DFT-r2SCAN gives ordered AcOBr₀.₅Cl₀.₅ (P4mm, no. 99) a static permittivity of 13.3.
DFT-PBEsol predicts that ordered Ge₀.₅Si₀.₅O₂ (P2₁, no. 4) has a static permittivity of 4.8.
DFT-r2SCAN gives ordered K₀.₅Na₀.₅Li₃PbO₄ (P1, no. 1) a static permittivity of 11.8.
DFT-PBE predicts that TiGeSi2N4O2 (P1) has a static permittivity of 8.0.
DFT (LDA) gives ordered ZnSe₀.₂₅S₀.₇₅ (P-43m, no. 215) a static permittivity of 9.1.
DFT-PBEsol predicts that ScCu₂AlO₄ (C2/m, no. 12) has a static permittivity of 11.9.
DFT-PBEsol gives zinc-blende beryllium selenide (F-43m, no. 216) a static permittivity of 7.7.
DFT-PBEsol predicts that Sc3InAlGaN6 (Cm) (remark: doubtful) has a static permittivity of 44.3.
DFT-PBEsol predicts that ordered LiCl₀.₇₅Br₀.₂₅ (C2/m, no. 12) has a static permittivity of 12.7.
DFT-PBE predicts that ordered Mg₀.₅Zn₀.₅Rh₂O₄ (F-43m, no. 216) (remark: doubtful) has a static permittivity of 11.9.
DFT-PBEsol predicts that lithium niobate-type zinc metagermanate has a static permittivity of 18.5.
DFT-PBEsol predicts that potassium trisulfide (Cmc2₁, no. 36) has a static permittivity of 7.7.
DFT-PBEsol gives ScGa₃Al₂N₆ (Cm, no. 8) a static permittivity of 10.6.
DFT-PBEsol gives Ti4Pt4SiGe3 (P-43m) (remark: doubtful) a static permittivity of 23.9.
DFT-PBE predicts that MgZn₂Si₃N₆ (P31m, no. 157) (remark: doubtful) has a static permittivity of 10.3.
DFT-PBEsol predicts that ordered ZnSe₀.₅S₀.₅ (P-4m2, no. 115) has a static permittivity of 9.7.
DFT-PBEsol predicts that SrMgO₄ (P2₁/c, no. 14) has a static permittivity of 11.1.
DFT-PBEsol gives rock-salt strontium selenide (Fm-3m, no. 225) a static permittivity of 11.5. Measurements on it find a static permittivity of 8.5.
r2SCAN+D3(BJ)-ATM predicts that germanium disulfide (P4₂/nmc, no. 137) has a static permittivity of 8.4.
DFT (LDA) gives rubidium hexachlorotellurate (Fm-3m, no. 225) a static permittivity of 8.6.
DFT-PBEsol predicts that Na4MgCdCl8 (P2/m) has a static permittivity of 7.7.
DFT-r2SCAN gives tetragonal PTO (P4mm, no. 99) a static permittivity of 40.0. Experiment gives PbTiO3 (P4mm) a static permittivity of 200 (ceramic, approximate).
DFT-r2SCAN gives A-type lutetia a static permittivity of 19.6. As measured, Lu2O3 (cubic, Ia-3) has a static permittivity of 12.5 (bulk value).
DFT-r2SCAN predicts that beta-silicon nitride (P6₃/m, no. 176) has a static permittivity of 7.7. In the lab, Si3N4 (P63/m) shows a static permittivity of 7.9 (ceramic, hot-pressed, at 10 GHz).